Within PBE0-D3(BJ)/SMD//B3LYP-D4, the aqueous cleavage of the Si-O bond of SiF-O at a corner of the prism Si6O9, on the edge between its two triangles, whose other corners bear H (a cluster model of SiO2) by HF (3 further explicit waters, etchant at 1 mol/L, associative path) (remark: this method missed its lab check) is found to have a ΔG‡ of TS4 (Si–O bond scission) measured from the separated reactants at 25 °C of 47.8 kJ/mol and a ΔG of the product complex vs. separated reactants (25 °C) of 24.5 kJ/mol.